Simulation summary

Q: What does r2SCAN+rVV10 give for the TiN/Al$_{0.67}$Sc$_{0.33}$N/TiN stack in short circuit ((0001)-oriented wurtzite film, Ti-terminated (111) electrodes) (8 cation planes thick, ordered alloy with zigzag chains of the rarer cation, rock-salt TiN strained to fit the film, abrupt single-domain model, with 1/3 N removed and 1/3 O added for each outermost cation at its top interface, polarized away from the top interface, planes counted from the interface that the polarization points away from) (remark: not checked against measurements; the electrode is strained by up to 5.6%)?
A: The out-of-plane polar cation-anion offset in cation plane 2 is 0.55 Å, the out-of-plane polar cation-anion offset in cation plane 3 is 0.54 Å, the out-of-plane polar cation-anion offset in cation plane 4 is 0.55 Å, the out-of-plane polar cation-anion offset in cation plane 5 is 0.55 Å, the out-of-plane polar cation-anion offset in cation plane 6 is 0.55 Å and the out-of-plane polar cation-anion offset in cation plane 7 is 0.54 Å.

Task: estimate the r2SCAN+rVV10 result for a shorted FeCAP made of (001)-oriented Pca21 ZrO$_2$ and Mo(110) electrodes (8 cation planes thick, bcc Mo strained to fit the film, abrupt single-domain model, polarization counted from cubic fluorite, with 1/2 F added for each outermost cation at its top interface, polarized toward the top interface, planes counted from the interface that the polarization points away from) (remark: not checked against measurements).
Answer: out-of-plane polar cation-anion offset in cation plane 2 0.28 Å, out-of-plane polar cation-anion offset in cation plane 3 0.29 Å, out-of-plane polar cation-anion offset in cation plane 4 0.29 Å, out-of-plane polar cation-anion offset in cation plane 5 0.29 Å, out-of-plane polar cation-anion offset in cation plane 6 0.30 Å and out-of-plane polar cation-anion offset in cation plane 7 0.29 Å

Q: What does r2SCAN+rVV10 give for the short-circuited TiN(111)/Pca2_1-ZrO$_2$(001)/TiN(111) heterostructure with each electrode terminated by its Ti plane (8 cation planes thick, rock-salt TiN strained to fit the film, abrupt single-domain model, polarization counted from cubic fluorite, with 1/2 F added for each outermost cation at its top interface, polarized away from the top interface, planes counted from the interface that the polarization points away from) (remark: not checked against measurements)?
A: The out-of-plane polar cation-anion offset in cation plane 2 is 0.25 Å, the out-of-plane polar cation-anion offset in cation plane 3 is 0.26 Å, the out-of-plane polar cation-anion offset in cation plane 4 is 0.26 Å, the out-of-plane polar cation-anion offset in cation plane 5 is 0.26 Å, the out-of-plane polar cation-anion offset in cation plane 6 is 0.25 Å and the out-of-plane polar cation-anion offset in cation plane 7 is 0.23 Å.